Calculated properties

Ca<sub>3</sub>Dy<sub>2</sub>O<sub>6</sub> (C2/m)
functional: r2SCAN
volume: 15.0 Å³/atom